GGA-PBEsol predicts that wurtzite BP (11-20) (14.4 Å film) has an electron affinity χ of 4.49 eV. GGA-PBE gives the (100) surface of B2AlN3 (I-4m2) (4.1 Å film) an electron affinity χ of 5.17 eV. PBEsol+U predicts that O(Cl) (site 3 of 3) in Rb₃Mn₂Cl₇ (I4/mmm) (14.3% O) has a theoretical widest gap in the density of states around E_F of 2.210 eV and a theoretical occupied-unoccupied gap of 0.000 eV. GGA-PBE gives the (100) surface of ZrTiO4 (Pmn21) (3.9 Å film) (remark: doubtful: it includes the strain energy of another functional's geometry) an E_surf of 0.38 J/m^2. GGA-PBE predicts that neutral Sb(In) in InSbNi₂O₆ (R3) (40-atom cell) (remark: not the ground state) has a net spin magnetisation per cell of 16 Bohr magnetons and a largest atomic spin magnetic moment of 1.573 Bohr magnetons. r²SCAN predicts that the (11-20) surface of WSiC2 (P3m1) (9.3 Å film) (remark: doubtful: it includes the strain energy of another functional's geometry) has an E_surf of 2.15 J/m^2. HSE gives neutral Cuᵢ in rhombohedral LaOF (R-3m) (24-atom cell) a theoretical widest gap in the density of states around E_F of 2.968 eV, a theoretical occupied-unoccupied gap of 1.209 eV, a net spin magnetisation per cell of 1 Bohr magnetons and a largest atomic spin magnetic moment of 0.289 Bohr magnetons. MACE-MPA-0 (machine-learned potential) gives the (11-20) surface of Sc3AlN4 (R-3m) (4.6 Å film) an E_surf of 2.62 J/m^2. GGA-PBE gives neutral Al(Hf) (14-fold site) in Hf₃Zr₃Al₂N₂ (Amm2) (30-atom cell) a density of states within about 0.4 eV of the Fermi energy of 0.539 states/eV per atom. GGA-PBE predicts that hcp Hf (10-10) (11.0 Å film) has a density of states within about 0.2 eV of the Fermi energy of 1.261 states/eV per atom. MACE-MPA-0 (machine-learned potential) gives neutral Cᵢ in MnCoPt₃Ni₃ (P-4m2) (32-atom cell, from the pure elements) a formation energy of 1.14 eV. MACE-MPA-0 (machine-learned potential) gives BaSrPb2O6 (Imm2) a V/N of 15.9 Å³/atom.